Relaxed structures from a DFT study of Co on Ge's site in Ge4Se3S (P-1)

They can include metastable forms and reference structures, such as a clean host or a free molecule. Learned potentials proposed many of the starting structures, and made any amorphous part.

A periodic cell (CoGe31S8Se24, atomic moments summing to 2.7 μB), relaxed in r2SCAN+rVV10:
64
Lattice="-11.7588 0.0165 -0.0215 3.5389 -2.9523 -10.8487 -3.7098 -11.5476 0.0072" pbc="T T T"
Ge -5.96 -13.406 -9.519
Ge -1.112 -7.668 -9.522
Ge -6.996 -7.603 -9.534
Ge -11.82 -13.403 -9.401
Ge -9.368 -10.559 -9.435
Ge -3.5 -10.558 -9.447
Ge -4.57 -4.763 -9.422
Ge 1.326 -4.796 -9.429
Se -8.463 -13.784 -9.177
Se -2.55 -13.808 -9.172
Se -6.026 -10.882 -9.214
Se -9.488 -8.018 -9.23
Se -3.614 -8.024 -9.225
Se -7.089 -5.07 -9.205
Se -1.188 -5.138 -9.221
Se -0.134 -10.894 -9.142
S -8.901 -10.873 -7.057
S -3.068 -10.894 -7.066
S -9.992 -5.159 -7.068
S -4.087 -5.129 -7.06
Se -6.573 -7.959 -7.027
Se -0.709 -7.999 -7.002
Se -1.799 -2.214 -7.015
Se -7.709 -2.181 -6.825
Ge -3.018 -13.309 -6.687
Ge -6.512 -10.495 -6.711
Ge -0.693 -10.516 -6.661
Ge -9.938 -7.573 -6.718
Ge -4.051 -7.542 -6.725
Ge -7.629 -4.775 -6.67
Ge -1.705 -4.759 -6.72
Ge -8.845 -13.266 -6.635
Co -8.55 -1.567 -4.358
Ge -10.221 -9.751 -4.176
Ge -11.308 -4.005 -4.206
Ge -4.438 -9.694 -4.114
Ge -7.945 -6.914 -4.111
Ge -2.092 -6.9 -4.127
Ge -5.471 -3.935 -4.114
Ge -3.166 -1.119 -4.111
Se -10.045 -12.266 -3.899
Se -4.357 -12.245 -3.877
Se -11.323 -6.527 -3.86
S -8.918 -3.766 -3.89
S -7.858 -9.327 -3.792
S -2.046 -9.299 -3.834
Se -5.422 -6.476 -3.829
S -3.093 -3.551 -3.785
Se -9.408 -0.725 -2.198
Se -10.79 -9.384 -1.684
Se -11.833 -3.581 -1.709
Se -4.909 -9.345 -1.605
Se -8.391 -6.495 -1.605
Se -2.511 -6.438 -1.629
Se -5.997 -3.572 -1.635
Se -3.536 -0.675 -1.602
Ge -13.284 -9.828 -1.55
Ge -8.531 -3.936 -1.499
Ge -7.424 -9.69 -1.415
Ge -2.603 -3.893 -1.424
Ge -0.053 -1.075 -1.447
Ge -6.067 -1.03 -1.385
Ge -10.898 -6.856 -1.349
Ge -5.01 -6.817 -1.327

A periodic cell (CoGe31S8Se24, atomic moments summing to 2.8 μB), relaxed in r2SCAN+rVV10 with forces of up to 0.19 eV/Å left:
64
Lattice="-11.7588 0.0165 -0.0215 3.5389 -2.9523 -10.8487 -3.7098 -11.5476 0.0072" pbc="T T T"
Ge -5.92 -13.4 -9.495
Ge -1.104 -7.655 -9.504
Ge -6.983 -7.607 -9.548
Ge -11.813 -13.382 -9.429
Ge -9.359 -10.553 -9.437
Ge -3.484 -10.525 -9.439
Ge 1.348 -4.773 -9.417
Ge -4.524 -4.749 -9.417
Se -8.424 -13.774 -9.176
Se -6.003 -10.872 -9.207
Se -9.479 -8.015 -9.24
Se -3.61 -7.993 -9.212
Se -7.049 -5.069 -9.233
Se -1.161 -5.126 -9.196
Se -2.529 -13.788 -9.11
Se -0.122 -10.882 -9.107
S -8.898 -10.869 -7.059
S -3.079 -10.863 -7.051
S -9.968 -5.156 -7.066
Se -0.686 -7.987 -6.986
Se -6.561 -7.94 -7.036
S -4.085 -5.114 -7.047
Se -1.764 -2.185 -6.982
Se -7.666 -2.197 -6.865
Ge -6.513 -10.479 -6.713
Ge -9.906 -7.57 -6.724
Ge -4.041 -7.521 -6.706
Ge -7.593 -4.785 -6.709
Ge -1.695 -4.737 -6.701
Ge -8.822 -13.265 -6.637
Ge -2.996 -13.256 -6.625
Ge -0.705 -10.497 -6.632
Co -8.603 -1.525 -4.477
Ge -10.225 -9.739 -4.17
Ge -11.299 -3.992 -4.207
Ge -6.918 -12.63 -4.087
Ge -4.475 -9.664 -4.082
Ge -7.961 -6.897 -4.106
Ge -2.12 -6.866 -4.109
Ge -5.48 -3.916 -4.107
Se -10.088 -12.257 -3.918
Se -4.401 -12.21 -3.867
Se -11.343 -6.51 -3.857
S -8.922 -3.735 -3.915
S -7.858 -9.312 -3.783
S -2.076 -9.261 -3.82
Se -5.44 -6.458 -3.818
S -3.108 -3.513 -3.777
Se -9.434 -0.71 -2.254
Se -10.81 -9.375 -1.686
Se -11.854 -3.556 -1.718
Ge -13.304 -9.827 -1.551
Se -4.928 -9.309 -1.575
Se -8.402 -6.451 -1.609
Se -2.528 -6.421 -1.608
Se -6.032 -3.546 -1.637
Se -3.591 -0.651 -1.592
Ge -8.562 -3.891 -1.526
Ge -7.452 -9.663 -1.399
Ge -10.902 -6.842 -1.353
Ge -2.621 -3.873 -1.418
Ge -6.131 -1.011 -1.408
Ge -0.062 -1.049 -1.447
Ge -5.03 -6.78 -1.31

A periodic cell (CoGe31S8Se24, charge -1, atomic moments summing to 1.9 μB), relaxed in r2SCAN+rVV10 with forces of up to 0.13 eV/Å left:
64
Lattice="-11.7588 0.0165 -0.0215 3.5389 -2.9523 -10.8487 -3.7098 -11.5476 0.0072" pbc="T T T"
Ge -11.732 -13.455 -9.514
Ge -5.797 -13.467 -9.462
Ge -3.472 -10.556 -9.477
Ge -6.95 -7.662 -9.538
Ge -9.334 -10.613 -9.395
Ge -1.052 -7.744 -9.436
Ge 1.392 -4.851 -9.362
Ge -4.503 -4.794 -9.449
Se -5.969 -10.935 -9.216
Se -9.452 -8.066 -9.197
Se -3.568 -8.032 -9.211
Se -1.125 -5.212 -9.157
Se -7.028 -5.141 -9.185
Se -8.298 -13.823 -9.138
Se -2.427 -13.852 -9.048
Se -0.091 -10.985 -9.029
S -3.102 -10.875 -7.079
S -4.033 -5.141 -7.056
S -8.832 -10.912 -7.034
Se -6.523 -8.018 -7.028
S -9.939 -5.221 -7.025
Se -7.481 -2.334 -7.023
Se -0.659 -8.159 -6.909
Se -1.61 -2.238 -6.942
Ge -6.448 -10.544 -6.701
Ge -9.885 -7.647 -6.671
Ge -4.006 -7.547 -6.705
Ge -1.636 -4.796 -6.662
Ge -8.705 -13.314 -6.606
Ge -2.824 -13.216 -6.577
Ge -0.774 -10.724 -6.554
Ge -7.55 -4.87 -6.649
Co -8.705 -1.397 -5.16
Ge -11.282 -3.935 -4.186
Ge -6.844 -12.647 -4.097
Ge -10.259 -9.756 -4.145
Ge -7.937 -6.896 -4.13
Ge -2.064 -6.943 -4.108
Ge -5.473 -3.893 -4.108
Se -10.236 -12.25 -4.002
Ge -4.403 -9.707 -4.048
S -8.961 -3.523 -4.014
Se -4.333 -12.234 -3.762
S -7.871 -9.304 -3.797
Se -11.301 -6.495 -3.85
Se -5.408 -6.452 -3.819
S -3.088 -3.528 -3.762
S -2.033 -9.325 -3.723
Se -9.466 -0.652 -1.807
Se -10.765 -9.381 -1.652
Se -8.402 -6.37 -1.664
Ge -8.579 -3.769 -1.655
Se -11.817 -3.576 -1.673
Se -6.025 -3.528 -1.657
Se -4.917 -9.326 -1.562
Se -2.512 -6.416 -1.615
Se -3.64 -0.621 -1.63
Ge -6.191 -0.987 -1.517
Ge -13.285 -9.776 -1.364
Ge -7.459 -9.647 -1.429
Ge -10.874 -6.836 -1.363
Ge -2.583 -3.877 -1.411
Ge -5.01 -6.791 -1.323
Ge -0.088 -1.054 -1.263

A periodic cell (CoGe31S8Se24, charge -2, atomic moments summing to 2.5 μB), relaxed in r2SCAN+rVV10:
64
Lattice="-11.7588 0.0165 -0.0215 3.5389 -2.9523 -10.8487 -3.7098 -11.5476 0.0072" pbc="T T T"
Ge -11.754 -13.425 -9.479
Ge -6.967 -7.705 -9.526
Ge -4.555 -4.804 -9.494
Ge -5.799 -13.486 -9.438
Ge -9.367 -10.615 -9.369
Ge -3.403 -10.569 -9.38
Ge -1.031 -7.64 -9.388
Ge 1.343 -4.724 -9.352
Se -8.345 -13.823 -9.241
Se -5.922 -10.929 -9.227
Se -9.459 -8.069 -9.183
Se -3.551 -8.026 -9.211
Se -7.068 -5.179 -9.217
Se -1.179 -5.085 -9.189
Se -2.434 -13.763 -8.934
Se -0.087 -10.99 -8.893
S -4.101 -5.148 -7.09
S -8.779 -10.98 -7.04
S -3.104 -10.805 -6.956
Se -6.519 -8.04 -7.025
S -9.941 -5.15 -7.032
Se -7.427 -2.372 -7.022
Se -1.781 -2.213 -6.953
Se -0.665 -7.972 -6.919
Ge -6.413 -10.579 -6.728
Ge -9.962 -7.56 -6.675
Ge -4.011 -7.544 -6.728
Ge -7.536 -4.88 -6.696
Ge -1.714 -4.726 -6.689
Ge -4.878 -1.864 -6.721
Ge -2.735 -13.103 -6.363
Ge -12.556 -10.802 -6.361
Co -8.649 -1.421 -5.097
Ge -10.249 -9.763 -4.161
Ge -2.047 -6.949 -4.156
Ge -11.28 -3.913 -4.198
Ge -6.827 -12.658 -4.121
Ge -4.384 -9.698 -4.069
Ge -7.943 -6.891 -4.142
Ge -5.462 -3.897 -4.106
Se -10.205 -12.259 -3.969
S -8.939 -3.534 -3.999
Se -4.312 -12.228 -3.764
S -7.862 -9.3 -3.792
Se -11.299 -6.473 -3.848
Se -5.417 -6.453 -3.814
S -3.077 -3.532 -3.757
S -2.01 -9.338 -3.747
Se -9.46 -0.637 -1.753
Se -10.764 -9.363 -1.659
Se -8.4 -6.37 -1.656
Se -11.829 -3.577 -1.669
Se -6.027 -3.515 -1.659
Se -4.904 -9.326 -1.57
Se -2.497 -6.408 -1.624
Ge -8.58 -3.776 -1.636
Se -3.615 -0.614 -1.639
Ge -6.17 -0.971 -1.483
Ge -13.282 -9.745 -1.363
Ge -7.447 -9.645 -1.424
Ge -10.872 -6.826 -1.357
Ge -2.591 -3.877 -1.389
Ge -4.989 -6.785 -1.317
Ge -0.09 -1.05 -1.249

A periodic cell (CoGe31S8Se24, charge -3, atomic moments summing to 1.9 μB), relaxed in r2SCAN+rVV10 with forces of up to 0.10 eV/Å left:
64
Lattice="-11.7588 0.0165 -0.0215 3.5389 -2.9523 -10.8487 -3.7098 -11.5476 0.0072" pbc="T T T"
Ge -11.713 -13.428 -9.486
Ge -6.962 -7.766 -9.513
Ge -4.558 -4.816 -9.522
Ge -5.786 -13.5 -9.424
Ge -1.016 -7.578 -9.372
Ge -9.358 -10.649 -9.335
Ge -3.319 -10.609 -9.273
Ge 1.348 -4.698 -9.343
Se -8.35 -13.844 -9.245
Se -5.866 -10.941 -9.228
Se -9.451 -8.096 -9.154
Se -3.524 -8.047 -9.198
Se -7.065 -5.236 -9.238
Se -1.191 -5.01 -9.23
Se -2.403 -13.736 -8.962
Se -0.035 -11.043 -8.799
S -4.092 -5.179 -7.103
S -8.713 -11.024 -7.019
Se -6.498 -8.081 -7.017
S -9.911 -5.129 -7.031
Se -7.381 -2.457 -7.038
Se -1.828 -2.222 -6.962
S -3.05 -10.813 -6.872
Se -0.693 -7.849 -6.943
Ge -6.344 -10.627 -6.735
Ge -3.99 -7.568 -6.73
Ge -10.023 -7.531 -6.664
Ge -7.492 -4.937 -6.735
Ge -1.706 -4.739 -6.721
Ge -4.806 -1.907 -6.713
Ge -2.648 -13.091 -6.357
Ge -12.448 -10.957 -6.101
Co -8.636 -1.616 -5.146
Ge -10.281 -9.751 -4.192
Ge -2.041 -7.003 -4.165
Ge -11.275 -3.947 -4.196
Ge -4.365 -9.757 -4.071
Ge -7.958 -6.922 -4.125
Ge -5.463 -3.927 -4.106
Ge -3.124 -1.138 -4.125
Se -10.244 -12.272 -3.992
S -8.928 -3.628 -3.937
S -7.843 -9.326 -3.792
Se -11.302 -6.529 -3.838
Se -5.427 -6.479 -3.797
Se -4.32 -12.282 -3.734
S -1.992 -9.385 -3.716
S -3.079 -3.554 -3.742
Se -11.834 -3.592 -1.655
Se -6.042 -3.54 -1.659
Se -9.469 -0.677 -1.682
Se -10.782 -9.396 -1.642
Se -4.911 -9.351 -1.568
Se -2.497 -6.454 -1.616
Se -8.389 -6.443 -1.62
Ge -8.585 -3.855 -1.586
Se -3.635 -0.645 -1.644
Ge -6.205 -0.986 -1.518
Ge -7.459 -9.669 -1.432
Ge -2.586 -3.923 -1.377
Ge -13.289 -9.785 -1.309
Ge -10.876 -6.869 -1.336
Ge -4.988 -6.822 -1.3
Ge -0.112 -1.071 -1.214

A periodic cell (CoGe71S18Se54, charge +1, atomic moments summing to 2 μB), relaxed in r2SCAN+rVV10:
144
Lattice="7.2487 8.5952 -10.8559 7.1351 8.7137 10.8612 10.3895 -8.62 10.8881" pbc="T T T"
S 5.506 6.343 -7.076
Se 7.824 9.309 -6.846
Ge 7.867 6.708 -6.662
Ge 10.398 9.753 -6.672
Ge 7.557 4.604 -4.11
Ge 10.062 7.578 -4.142
Se 4.202 4.997 -3.878
Se 10.085 5.027 -3.851
S 6.596 7.78 -3.911
Se 9.16 10.819 -3.94
S 12.437 7.967 -3.8
Se 4.706 2.158 -1.654
Se 10.588 2.152 -1.66
Se 9.501 7.945 -1.675
Se 7.129 5.048 -1.622
Se 13.002 5.067 -1.639
Se 11.938 10.849 -1.642
Ge 6.967 7.61 -1.533
Ge 11.78 13.387 -1.453
Ge 2.183 1.846 -1.441
Ge 8.062 1.816 -1.429
Ge 13.936 1.824 -1.427
Ge 4.623 4.693 -1.373
Ge 10.496 4.686 -1.356
Ge 12.873 7.608 -1.433
Ge 9.414 10.486 -1.436
Ge 11.961 1.024 1.344
Ge 10.868 6.807 1.322
Ge 16.753 6.794 1.34
Ge 15.661 12.617 1.342
Ge 6.041 1.038 1.352
Ge 8.497 3.889 1.405
Ge 14.371 3.9 1.412
Ge 13.31 9.67 1.406
Ge 17.801 1.032 1.488
Se 9.457 0.642 1.619
Se 5.971 3.573 1.64
Se 11.849 3.56 1.638
Se 8.366 6.428 1.608
Se 14.245 6.44 1.615
Se 10.783 9.342 1.622
Se 16.675 9.331 1.643
Se 13.163 12.209 1.615
Se 3.536 0.675 1.667
Se 15.31 0.656 1.708
Se 17.727 3.56 1.73
Se 15.559 15.15 1.693
S 10.037 -2.264 3.771
S 4.165 -2.247 3.79
Se 6.492 0.691 3.845
S 8.94 3.528 3.775
S 3.08 3.565 3.785
S 14.772 3.573 3.788
Se 5.401 6.489 3.804
Se 11.278 6.472 3.823
Se 17.157 6.471 3.845
S 7.858 9.315 3.751
S 13.748 9.31 3.779
Se 10.184 12.237 3.799
Se 16.086 12.233 3.83
Se 12.352 0.684 3.855
Ge 6.541 -1.865 4.122
Ge 12.409 -1.882 4.134
Ge 9.012 1.107 4.107
Ge 5.46 3.944 4.125
Ge 11.316 3.921 4.122
Ge 7.919 6.895 4.092
Ge 13.8 6.888 4.103
Ge 10.234 9.69 4.106
Ge 16.127 9.688 4.127
Ge 12.701 12.631 4.107
Ge 14.839 1.157 4.192
Ge 17.14 3.943 4.202
Co 17.35 1.36 6.498
Ge 6.2 -3.98 6.728
Ge 12.069 -4 6.744
Ge 14.605 -1.087 6.657
Ge 8.679 -1.016 6.713
Ge 5.136 1.801 6.729
Ge 10.972 1.797 6.694
Ge 19.406 4.731 6.666
Ge 7.591 4.764 6.72
Ge 13.431 4.787 6.695
Ge 9.902 7.568 6.734
Ge 15.759 7.615 6.729
Ge 12.384 10.515 6.718
Ge 18.268 10.524 6.716
Se 13.467 2.224 6.938
Se 8.72 -3.57 7.004
S 11.054 -0.634 7.032
Se 7.647 2.22 7.029
S 15.811 5.199 6.98
Se 12.422 7.968 7.014
Se 18.296 7.976 6.994
S 9.969 5.146 7.057
S 21.766 5.149 7.061
S 14.761 10.885 7.065
S 20.647 10.906 7.061
Se 16.479 2.185 8.658
Se 14.054 -0.689 9.14
Se 18.825 5.071 9.146
Se 9.219 -6.441 9.241
Se 11.636 -3.524 9.228
Se 8.154 -0.663 9.2
Se 10.575 2.244 9.193
Se 7.054 5.125 9.206
Se 12.936 5.097 9.191
Se 9.461 8.021 9.226
Se 15.344 7.987 9.228
Se 21.209 7.998 9.235
Ge 16.319 4.637 9.282
Ge 11.524 -0.977 9.395
Ge 14.076 1.842 9.37
Ge 10.417 4.775 9.426
Ge 9.131 -3.898 9.506
Ge 8.073 1.872 9.517
Ge 12.839 7.622 9.514
Ge 18.701 7.601 9.486
Ge 6.955 7.657 9.498
Ge 15.383 -1.808 12.187
Ge 14.306 3.969 12.175
Ge 20.18 3.96 12.182
Ge 13.003 -4.719 12.304
Ge 17.833 1.038 12.259
Ge 11.952 1.058 12.265
Ge 16.73 6.817 12.268
Ge 22.601 6.833 12.305
Ge 10.831 6.861 12.294
Se 17.673 3.578 12.434
Se 12.879 -2.179 12.477
Se 15.302 0.733 12.456
Se 11.801 3.596 12.467
Se 14.206 6.504 12.495
Se 20.08 6.494 12.506
S 12.394 0.703 14.631
Se 14.716 3.626 14.673
Ge 17.238 4.024 14.935
Ge 12.444 -1.72 14.97
Ge 14.777 1.078 14.954
Ge 11.359 4.043 14.959
Ge 14.427 -1.028 17.602
Ge 16.884 1.93 17.612
Se 16.941 -0.62 17.89
S 19.265 2.295 17.942

A periodic cell (CoGe71S18Se54, charge -2, atomic moments summing to 2.6 μB), relaxed in r2SCAN+rVV10:
144
Lattice="7.2487 8.5952 -10.8559 7.1351 8.7137 10.8612 10.3895 -8.62 10.8881" pbc="T T T"
S 5.546 6.326 -7.025
Se 7.996 9.168 -6.949
Ge 7.956 6.616 -6.695
Ge 7.526 4.645 -4.098
Ge 13.428 4.623 -4.077
Ge 10.009 7.613 -4.115
Ge 12.312 10.428 -4.111
Se 9.025 10.799 -3.997
Se 10.058 5.049 -3.837
S 12.395 7.993 -3.786
Se 9.442 7.984 -1.671
Se 4.695 2.179 -1.625
Se 10.574 2.17 -1.612
Se 7.089 5.13 -1.629
Se 12.976 5.087 -1.594
Ge 6.89 7.729 -1.629
Se 11.852 10.873 -1.634
Ge 9.287 10.532 -1.507
Ge 13.913 1.834 -1.38
Ge 2.169 1.861 -1.407
Ge 8.035 1.852 -1.412
Ge 4.6 4.727 -1.362
Ge 12.833 7.636 -1.427
Ge 11.743 13.404 -1.444
Ge 10.464 4.707 -1.344
Ge 6.095 1.032 1.361
Ge 8.503 3.9 1.436
Ge 10.854 6.826 1.369
Ge 13.3 9.679 1.44
Ge 15.667 12.577 1.356
Ge 11.977 1.012 1.471
Ge 17.809 1.056 1.476
Ge 14.395 3.892 1.529
Ge 16.773 6.781 1.47
Se 9.436 0.67 1.62
Se 5.98 3.573 1.648
Se 8.345 6.446 1.615
Se 16.649 9.344 1.62
Se 10.763 9.366 1.631
Se 13.148 12.218 1.617
Se 3.586 0.673 1.657
Se 11.86 3.57 1.676
Se 14.241 6.44 1.65
Se 15.571 15.105 1.653
Se 15.375 0.715 1.996
Se 17.693 3.507 2.042
S 4.141 -2.225 3.798
S 9.982 -2.245 3.81
Se 6.515 0.696 3.844
S 3.118 3.53 3.838
S 8.944 3.536 3.802
Se 5.39 6.492 3.837
S 7.837 9.331 3.763
S 13.749 9.314 3.804
Se 16.068 12.221 3.849
Se 10.172 12.262 3.831
Se 12.285 0.721 3.943
S 14.666 3.668 3.944
Se 11.262 6.491 3.862
Se 17.115 6.54 3.947
Ge 6.529 -1.847 4.128
Ge 9.063 1.101 4.116
Ge 5.482 3.935 4.133
Ge 7.905 6.907 4.097
Ge 13.798 6.896 4.133
Ge 16.153 9.636 4.113
Ge 10.217 9.712 4.107
Ge 12.707 12.626 4.113
Ge 12.362 -1.783 4.194
Ge 3.244 1.087 4.172
Ge 11.318 3.93 4.15
Ge 19.596 6.912 4.19
Ge 15.059 1.377 4.573
Ge 16.971 3.658 4.599
Co 17.159 1.531 5.959
Ge 14.627 -1.036 6.664
Ge 10.931 1.811 6.729
Ge 19.369 4.69 6.682
Ge 12.055 -3.977 6.786
Ge 8.649 -1 6.762
Ge 7.559 4.777 6.751
Ge 13.387 4.81 6.753
Ge 9.885 7.583 6.763
Ge 15.746 7.618 6.754
Ge 21.648 7.569 6.791
Ge 12.358 10.546 6.751
Ge 18.243 10.531 6.769
S 16.964 -0.695 6.895
Se 14.573 -3.606 7.024
Se 7.597 2.234 7.04
Se 13.408 2.25 7.023
Se 12.406 7.99 7.042
Se 18.291 7.984 7.049
Se 8.702 -3.559 7.051
S 11.024 -0.627 7.085
S 9.947 5.16 7.086
S 15.769 5.215 7.061
S 21.752 5.153 7.078
S 14.734 10.922 7.085
S 20.63 10.913 7.111
Se 16.435 2.224 8.673
Se 14.05 -0.67 9.167
Se 8.119 -0.649 9.241
Se 10.516 2.26 9.233
Se 7.034 5.129 9.232
Se 12.903 5.12 9.25
Se 18.809 5.06 9.175
Se 9.207 -6.43 9.304
Se 11.616 -3.516 9.284
Se 9.442 8.036 9.256
Se 15.321 8.026 9.261
Se 21.205 8.011 9.295
Ge 11.524 -0.958 9.443
Ge 16.287 4.614 9.379
Ge 8.017 1.896 9.526
Ge 14.092 1.875 9.461
Ge 10.38 4.791 9.451
Ge 18.691 7.584 9.538
Ge 6.934 7.665 9.521
Ge 12.818 7.654 9.541
Ge 9.108 -3.88 9.55
Ge 15.335 -1.815 12.229
Ge 14.289 3.975 12.217
Ge 20.167 4.021 12.224
Ge 11.927 1.074 12.293
Ge 17.806 1.065 12.272
Ge 16.717 6.844 12.303
Ge 10.846 6.855 12.295
Ge 12.918 -4.733 12.409
Ge 22.608 6.934 12.405
Se 15.273 0.739 12.486
Se 11.779 3.615 12.481
Se 17.649 3.611 12.468
Se 14.188 6.513 12.506
Se 12.83 -2.179 12.553
Se 20.076 6.554 12.573
S 12.366 0.753 14.666
Se 14.694 3.64 14.721
Ge 14.745 1.088 14.977
Ge 11.331 4.056 14.974
Ge 17.218 4.055 14.968
Ge 16.861 1.945 17.667
Se 16.926 -0.608 17.91
S 19.243 2.307 17.971

A periodic cell (CoGe71S18Se54, charge -1, atomic moments summing to 2 μB), relaxed in r2SCAN+rVV10:
144
Lattice="7.2487 8.5952 -10.8559 7.1351 8.7137 10.8612 10.3895 -8.62 10.8881" pbc="T T T"
S 5.505 6.334 -7.051
Se 7.9 9.238 -6.938
Ge 7.892 6.668 -6.672
Ge 7.524 4.645 -4.117
Ge 13.423 4.616 -4.111
Ge 9.994 7.611 -4.13
Ge 12.29 10.431 -4.116
Se 10.056 5.05 -3.861
S 12.379 7.996 -3.802
Se 9.43 7.982 -1.684
Se 4.69 2.168 -1.63
Se 10.569 2.168 -1.625
Se 7.087 5.115 -1.648
Se 12.973 5.085 -1.628
Ge 6.885 7.715 -1.646
Se 11.833 10.864 -1.638
Ge 9.265 10.525 -1.525
Ge 11.733 13.397 -1.458
Ge 13.907 1.836 -1.407
Ge 2.164 1.852 -1.427
Ge 8.036 1.853 -1.42
Ge 4.597 4.717 -1.379
Ge 10.459 4.706 -1.366
Ge 12.82 7.634 -1.44
Ge 6.047 1.052 1.348
Ge 10.83 6.834 1.338
Ge 15.646 12.589 1.34
Ge 12.007 1.038 1.428
Ge 8.472 3.916 1.415
Ge 14.341 3.921 1.427
Ge 16.741 6.75 1.411
Ge 13.271 9.688 1.411
Ge 17.8 1.033 1.455
Se 5.947 3.592 1.626
Se 11.826 3.577 1.645
Se 8.32 6.462 1.602
Se 14.213 6.459 1.634
Se 10.739 9.369 1.61
Se 13.13 12.229 1.616
Se 3.547 0.678 1.667
Se 9.49 0.666 1.658
Se 16.652 9.292 1.654
Se 15.557 15.116 1.669
Se 15.339 0.684 1.879
Se 17.698 3.529 1.859
S 4.145 -2.238 3.797
S 10.025 -2.236 3.814
Se 6.482 0.708 3.842
S 3.075 3.566 3.804
S 8.905 3.557 3.792
S 14.688 3.636 3.826
Se 11.237 6.494 3.843
S 7.826 9.337 3.758
S 13.713 9.33 3.785
Se 16.058 12.224 3.837
Se 10.15 12.257 3.814
Se 12.409 0.72 3.95
Se 17.125 6.414 3.931
Ge 6.53 -1.849 4.123
Ge 8.998 1.132 4.139
Ge 11.283 3.943 4.133
Ge 5.451 3.961 4.118
Ge 7.89 6.916 4.091
Ge 13.763 6.912 4.122
Ge 10.209 9.707 4.098
Ge 16.104 9.678 4.134
Ge 12.684 12.629 4.112
Ge 12.42 -1.849 4.166
Ge 3.178 1.146 4.199
Ge 19.66 6.862 4.155
Ge 14.925 1.292 4.393
Ge 17.029 3.85 4.351
Co 17.125 1.507 5.962
Ge 14.621 -1.06 6.65
Ge 8.634 -1.004 6.741
Ge 10.888 1.827 6.736
Ge 19.365 4.691 6.677
Ge 7.543 4.777 6.743
Ge 13.355 4.825 6.742
Ge 9.879 7.575 6.748
Ge 15.715 7.64 6.75
Ge 12.357 10.543 6.742
Ge 12.053 -3.991 6.762
Ge 21.643 7.564 6.767
Ge 18.233 10.534 6.751
S 16.952 -0.722 6.876
Se 19.405 2.185 6.862
Se 8.696 -3.562 7.02
Se 14.571 -3.621 7.003
Se 7.586 2.232 7.013
Se 13.375 2.263 6.984
S 15.744 5.236 7.016
Se 12.407 7.986 7.018
Se 18.27 7.988 7.014
S 11.009 -0.615 7.054
S 21.743 5.149 7.058
S 9.935 5.152 7.066
S 14.736 10.92 7.075
S 20.625 10.908 7.083
Se 16.416 2.211 8.513
Se 14.042 -0.668 9.136
Se 8.103 -0.655 9.226
Se 10.51 2.247 9.242
Se 7.025 5.125 9.232
Se 12.896 5.12 9.243
Se 18.793 5.063 9.156
Se 9.449 8.021 9.244
Se 9.193 -6.435 9.278
Se 11.614 -3.522 9.251
Ge 16.271 4.588 9.299
Se 15.32 8.023 9.25
Se 21.199 8.006 9.262
Ge 11.517 -0.959 9.403
Ge 14.089 1.876 9.394
Ge 10.37 4.787 9.437
Ge 9.103 -3.888 9.52
Ge 8.002 1.887 9.509
Ge 18.677 7.59 9.499
Ge 6.935 7.658 9.51
Ge 12.809 7.653 9.525
Ge 15.335 -1.791 12.185
Ge 14.283 3.984 12.199
Ge 20.15 3.996 12.193
Ge 12.954 -4.721 12.343
Ge 11.927 1.05 12.292
Ge 17.794 1.064 12.264
Ge 16.736 6.838 12.303
Ge 10.831 6.856 12.299
Se 17.634 3.612 12.446
Ge 22.6 6.881 12.354
Se 12.825 -2.171 12.506
Se 15.26 0.753 12.45
Se 11.766 3.6 12.479
Se 14.2 6.527 12.497
Se 20.073 6.535 12.526
Se 15.757 -2.108 14.698
S 12.359 0.703 14.664
Se 14.682 3.643 14.712
Ge 14.747 1.086 14.958
Ge 11.339 4.047 14.969
Ge 17.214 4.049 14.957
Ge 16.858 1.935 17.644
Se 16.92 -0.616 17.893
S 19.244 2.298 17.95
